DFT results

[r2SCAN+rVV10] K2GeSe3 (P-1), (101) surface: ionization energy = 4.9 eV